{"formula": "Na₅SbO₅", "sg": "C2/m", "xc": "r²SCAN", "modulus of rigidity (G) [GPa]": 47, "Young's modulus (Y) [GPa]": 116}
{"formula": "CuMg2InS4", "sg": "Pmn21", "xc": "HSE", "computed min. direct gap [eV]": 2.43, "computed band gap including spin-orbit coupling [eV]": 2.42}
{"formula": "Ba₃Te₂O₉", "sg": "R-3c", "xc": "r2SCAN+rVV10", "modulus of rigidity (G) [GPa]": 28, "Young's modulus (Y) [GPa]": 75}
{"formula": "Sr₃Ir", "sg": "Cmcm", "xc": "r²SCAN", "average volume per atom [Å³/atom]": 36.6}
{"formula": "HgInAsSe", "sg": "R3m", "xc": "r2SCAN+rVV10", "phonon MFP at 50% of cumulative κ_L at 300 K from the Boltzmann transport equation with r2SCAN [nm]": 11.1, "fractional four-phonon contribution to the inverse lifetime of heat-carrying phonons at 300 K from Boltzmann transport theory at the r2SCAN level [%]": 38.7}
{"formula": "AgInTe₂", "sg": "I-42d", "xc": "Boltzmann equation in r2SCAN+rVV10", "off-diagonal share of the lattice thermal conductivity at 300 K from r2SCAN Boltzmann transport [%]": 5.80, "max-to-min anisotropy ratio of the phonon thermal conductivity at 300 K from r²SCAN BTE calculations": 1.11, "300 K lattice thermal conductivity (LTC) in the lowest-κ direction from r2SCAN Boltzmann transport calculations [W/mK]": 1.53, "r2SCAN BTE mode-averaged phonon linewidth normalized by frequency at 300 K [%]": 5.02, "average lattice thermal conductivity at 300 K (r2SCAN+rVV10) [W/mK]": 1.58, "experimental value": "thermal conductivity 1.55 W/(m K) (chalcopyrite)"}
{"formula": "Cu3ScS3", "sg": "R-3", "xc": "HSE06 with independent particles, at long wavelengths", "long-wavelength birefringence in the independent-particle approximation with HSE06 bands": 0.145, "zero-frequency refractive index n(0) from HSE06 bands in the IPA": 2.83}
{"formula": "Cr5B3", "sg": "I4/mcm", "case": "(001) surface, no spin", "xc": "r²SCAN", "work function φ [eV]": 4.75, "experimental value": "Cr5B3 (I4/mcm): work function 2.74 eV (298 K)"}